Crystal & Space group & Case & Method & Remark & Result \\
\hline
CuGaSeS & Cc & - & PBEsol & - & longitudinal sound velocity vl (polycrystalline) 4.915 km/s; transverse elastic wave velocity in the polycrystal 2.578 km/s; Debye temperature from elastic constants 317.2 K \\
CaGeN & No. 129 & - & SCAN & - & near-Fermi-level density of states (DOS, window half-width ≈ 0.2 eV) 0.164 states/eV per atom \\
Ge₃Bi₂SeTe₅ & No. 160 & - & r2SCAN+rVV10 & - & lowest optical-branch frequency at the BZ center (negative for an imaginary mode) 25.40 cm-1 \\
SrNaSb & No. 216 & - & RPA@r2SCAN & - & ΔEf -0.95 eV atom⁻¹ \\
K2H2S & C2/c & - & MACE-MPA-0 (machine-learned potential) & - & ΔEf -0.68 eV atom⁻¹ \\
Sn₂AgNi₂Pd & No. 65 & - & HSE06 & - & near-Fermi-level density of states (DOS, window half-width ≈ 0.4 eV) 0.343 states/eV per atom \\
LiMgBi & R-3m & - & r2SCAN & - & transverse elastic wave velocity in the polycrystal 2.130 km/s; Debye temperature from elastic constants 236.3 K \\
SnSiSe4 & I-4 & - & r2SCAN & - & theoretical bandgap energy 1.99 eV \\
Ge3C & C2/m & - & HSE06 & - & near-Fermi-level density of states (DOS, window half-width ≈ 0.2 eV) 0.025 states/eV per atom \\
NiIrMnV & No. 47 & under uniaxial strain of -1% in the [100] direction & PBEsol & doubtful; without LO-TO splitting & maximum zone-center phonon frequency (no LO-TO splitting) 269 cm-1 \\
trisilver arsenide & No. 59 & - & HSE06 & - & cell volume per atom 18.0 Å³ per atom \\
InRu₂Y₃ & No. 123 & under biaxial strain of +2% in the (110) plane, other dimensions fixed & PBEsol & - & near-Fermi-level density of states (DOS, window half-width ≈ 0.2 eV) 0.544 states/eV per atom; ΔE vs. the undeformed cell 9.867 meV per atom; ⟨σ∥⟩ (tension positive) 3.535 GPa \\
RhYSi & No. 129 & - & HSE06 & - & cell volume per atom 18.8 Å³ per atom \\
Y₄Sr₃O₉ & No. 146 & - & HSE06 & - & D_calc 4.935 g/cc; mean NN distance 2.265 angstrom; cell length a 5.937 angstrom; c 25.21 angstrom; mean distance between the yttrium site and the 6 closest atoms 2.284 angstrom \\
SnCs₂BrCl₃I₂ & No. 42 & +2% equibiaxial strain in (100) & r2SCAN & - & ΔE vs. the undeformed cell 1.260 meV per atom; ⟨σ∥⟩ (tension positive) 0.261 GPa \\
Co2NiCdN & P4/mmm & on the lattice of Co2NiZnN & r2SCAN+SOC & - & magnetization M 0.59 Bohr magnetons per atom \\
MoCr₃W₂ & No. 38 & - & HSEsol & - & theoretical bandgap energy 0.00 eV \\
Pd₅CuTi₂ & No. 139 & -1.2% equibiaxial strain in (001) & EAM (force field) & - & ΔE vs. the undeformed cell 1.449 meV per atom; ⟨σ∥⟩ (tension positive) -1.316 GPa \\
TaMo6 & R-3m & +2% biaxial strain in the (0001) plane, other dimensions held & EAM (force field) & without LO-TO splitting & maximum zone-center phonon frequency (no LO-TO splitting) 237 cm-1 \\
AlZn₂Mn₃ & No. 65 & - & PBEsol & - & longitudinal sound velocity vl (polycrystalline) 5.735 km/s; transverse elastic wave velocity in the polycrystal 3.240 km/s; Debye temperature from elastic constants 459.7 K \\
GaRhZr₄ & No. 97 & - & PET-OMat-S (machine-learned potential) & without LO-TO splitting & maximum zone-center phonon frequency (no LO-TO splitting) 237 cm-1 \\
Al₂Co₃W & No. 123 & +0.75% equibiaxial strain in (001) & EAM (force field) & doubtful: it relaxed to a cell whose proportions differ from the given one's by over 8% & lowest optical-branch frequency at the BZ center (negative for an imaginary mode) 88.00 cm-1 \\
Zn₄Sn₂SeTe₅ & No. 156 & - & HSE06 & - & theoretical bandgap energy 0.00 eV \\
Pt₂ScSi₂ & No. 139 & - & PBEsol & without LO-TO splitting & maximum zone-center phonon frequency (no LO-TO splitting) 544 cm-1 \\